Calculated properties

With binary-encounter-Bethe (BEB) theory on G0W0 levels//ωB97X-D3(BJ), we obtain for gaseous SnH3F (name: fluorotrihydridotin) (remark: not checked against measurements) a total ionisation cross section σ<sub>ion</sub> for 200 eV electrons of 4.64 Å², a total ionisation cross section σ<sub>ion</sub> for 500 eV electrons of 2.77 Å² and a total ionisation cross section σ<sub>ion</sub> for 1000 eV electrons of 1.69 Å².
With binary-encounter-Bethe (BEB) theory on G0W0 levels//ωB97X-D3(BJ), we obtain for gaseous H2SO4 (name: sulfuric acid) (remark: not checked against measurements) a total ionisation cross section σ<sub>ion</sub> for 200 eV electrons of 7.91 Å², a total ionisation cross section σ<sub>ion</sub> for 500 eV electrons of 5.00 Å² and a total ionisation cross section σ<sub>ion</sub> for 1000 eV electrons of 3.12 Å².